Hg1 O1 in C2/c, monoclinic by r2SCAN+rVV10 -> magnetization M 0.0 μ_B/atom
olivine-type Mg$_{2}$SnSe$_{4}$ by r²SCAN -> magnetization M 0.0 μ_B/atom
Be1 C4 N4 Se4 Zn1 in P-4, tetragonal by r²SCAN -> magnetization M 0.0 μ_B/atom
Ag1 Ge2 Sb1 Te4 in R3m, rhombohedral by r2SCAN+rVV10 -> magnetization M 0.0 μ_B/atom